P4/mmm FePt(100) on Pnma YAlO3(001)
functional: r2SCAN+rVV10
shortest distance across the interface: 2.02 angstrom
interfacial dipole: -0.0465 eV

Os(0001)/Si-terminated X1 oxyorthosilicate-type La2SiO5(010) stack
functional: r2SCAN+rVV10
interfacial spacing d: 2.07 angstrom

Fm-3m Mg2Sn(110) on P42/mnm SnO2(100), fit 2
functional: r2SCAN+rVV10 with HSE06 band edges
VBO (Mg2Sn relative to SnO2): 3.49 eV
CBO (Mg2Sn relative to SnO2): 0.677 eV

Al(111) on a Ba5Nb4O15(0001) substrate
functional: r2SCAN+rVV10
shortest distance across the interface: 1.86 angstrom
interfacial dipole: 1.81 eV

InSe on GaSe
functional: r2SCAN+rVV10 with HSE06 band edges
remark: this method failed a lab check: barrier for holes
VBO (GaSe relative to InSe): 0.106 eV

Ca5P3O12F(10-11)/TiO2(101) [P42/mnm] junction
functional: r2SCAN+rVV10 with HSE06 band edges
VBO (Ca5P3O12F relative to TiO2): -1.16 eV
CBO (Ca5P3O12F relative to TiO2): 3.01 eV

K(110)/K2Pt(110) Schottky contact
functional: r2SCAN+rVV10 with HSE06 band edges
remark: this method failed a lab check: a barrier's change between two metals on one substrate
barrier height ΦBn: 0.365 eV
barrier height ΦBp: 1.46 eV

Ti5Si3/InGaP2(110) Schottky junction
functional: r2SCAN
specific interface energy γi: 0.216 J/m²

2D heterostructure PtSe2/PtTe2
functional: HSE06 with r2SCAN's spin-orbit shift
theoretical band gap of PtTe2: 0.646 eV
theoretical band gap of PtSe2: 1.74 eV

R-3 CrGeTe3(0001) on P-3m1 La2O3(0001)
functional: r2SCAN+rVV10
work of separation W_sep: 0.428 J/m²
shortest distance across the interface: 3.36 angstrom
interfacial dipole: -0.100 eV

CaC2 (space group No. 139)
functional: r2SCAN+rVV10
theoretical energy gap: 1.6 eV

TiO2(110) [P42/mnm] on a Li2Te(110) substrate
functional: r2SCAN+rVV10
work of separation W_sep: 0.895 J/m²
shortest distance across the interface: 1.98 angstrom
interfacial dipole: 0.250 eV

cubic perovskite BiBaO3
functional: r2SCAN
strain ε of the best symmetry-retaining coincidence lattice with SrTiO3(001): 10.7 %
smallest commensurate supercell area on SrTiO3(001) with strain ≤ 2%: 76 Å²
misfit strain ε on the SrTiO3(001) substrate (optimal simple match with symmetry preserved): 10.66 %
ε_misfit on SrTiO3(001) (best simple lattice match): 10.7 %

P-421c Pd4Se(110) on C2/m Al2O3(100)
functional: r2SCAN+rVV10 with HSE06 band edges
remark: this method failed a lab check: a barrier's change between two metals on one substrate
barrier height ΦBn: 2.65 eV
barrier height ΦBp: 3.98 eV

Tb/SiGe(001) Schottky junction
functional: r2SCAN
specific interface energy γi: -2.17 J/m²

C2/m Pt3Si(110) on P-3m1 La2O2S(0001)
functional: r2SCAN+rVV10
remark: this method failed a lab check: work of separation
work of separation W_sep: 1.40 J/m²